DFT results

Measurements on OsAsS (P21/c) find a density of 10.07 g/cm³ (arsenopyrite type, 298 K, X-ray density). According to r²SCAN+rVV10, osarsite (OsAsS) (P21/c) has a volumetric mass density of 10.11 g cm⁻³, an energy above the convex hull of competing phases of -45 meV/atom and a cohesive energy Ec of 5.37 eV/atom.

According to DFT (r2SCAN), Ca6ZrS8 (#225) has a volumetric mass density of 2.70 g cm⁻³, an energy above the convex hull of competing phases of -6 meV/atom and a cohesive energy Ec of 5.12 eV/atom.

According to DFT (r2SCAN), Th4CN3 (#139) has a volumetric mass density of 11.44 g cm⁻³, an energy above the convex hull of competing phases of 2 meV/atom, a cohesive energy Ec of 7.14 eV/atom and a DOS at the Fermi level of 0.42 per eV per atom.

At the DFT (r2SCAN) level, LiZn2F5 (Cmcm) shows a volumetric mass density of 3.99 g cm⁻³, an energy above the convex hull of competing phases of 39 meV/atom and a cohesive energy Ec of 3.81 eV/atom.

At the DFT (r2SCAN) level, CdBeSe2 (#122) shows a volumetric mass density of 5.23 g cm⁻³, an energy above the convex hull of competing phases of 28 meV/atom and a cohesive energy Ec of 3.31 eV/atom.

At the r²SCAN+U level, Mg14ZnVO16 (P4/mmm) shows a volumetric mass density of 3.94 g cm⁻³ and an energy above the convex hull of competing phases of 25 meV/atom.

At the DFT (r2SCAN) level, Li2SrAg2 (#123) shows a volumetric mass density of 4.52 g cm⁻³, an energy above the convex hull of competing phases of 12 meV/atom, a cohesive energy Ec of 2.33 eV/atom and a DOS at the Fermi level of 0.38 per eV per atom.

At the DFT (r2SCAN) level, CeMgAu (P-62m) shows a volumetric mass density of 8.14 g cm⁻³, an energy above the convex hull of competing phases of -41 meV/atom, a cohesive energy Ec of 3.68 eV/atom and a DOS at the Fermi level of 0.93 per eV per atom.

At the DFT (r2SCAN) level, β-Mn-type Mo3Al2C shows a volumetric mass density of 7.30 g cm⁻³, an energy above the convex hull of competing phases of 61 meV/atom, a cohesive energy Ec of 5.48 eV/atom and a DOS at the Fermi level of 0.61 per eV per atom.

Measurements on LaBO3 (P21/m) find a density of 5.06 g/cm³ (high-temperature monoclinic, directly measured density). According to DFT (r2SCAN), H-LaBO3 (P21/m) has a volumetric mass density of 5.11 g cm⁻³, an energy above the convex hull of competing phases of 16 meV/atom and a cohesive energy Ec of 7.06 eV/atom.

According to DFT (r2SCAN), CsGaS3 (#14) has a volumetric mass density of 3.32 g cm⁻³, an energy above the convex hull of competing phases of 7 meV/atom and a cohesive energy Ec of 3.48 eV/atom.

At the DFT (r2SCAN) level, HfZrO4 (P-4m2) shows a volumetric mass density of 8.25 g cm⁻³, an energy above the convex hull of competing phases of 38 meV/atom and a cohesive energy Ec of 7.64 eV/atom.

At the DFT (r2SCAN) level, Pr2Ti2O7 (#227) shows a volumetric mass density of 5.81 g cm⁻³ and an energy above the convex hull of competing phases of 58 meV/atom.

According to r²SCAN+U, MgV4O10 (P-1) has a volumetric mass density of 3.40 g cm⁻³ and an energy above the convex hull of competing phases of 49 meV/atom.

According to DFT (r2SCAN), Ca2ZrO4 (#55) has a volumetric mass density of 4.23 g cm⁻³, an energy above the convex hull of competing phases of -7 meV/atom and a cohesive energy Ec of 6.52 eV/atom.

Measurements on ScS (Fm-3m) find a density of 3.59 g/cm³ (pycnometry). According to DFT-PBEsol, rock-salt ScS (Fm-3m) has a volumetric mass density of 3.75 g cm⁻³, an energy above the convex hull of competing phases of 19 meV/atom and a DOS at the Fermi level of 0.50 per eV per atom.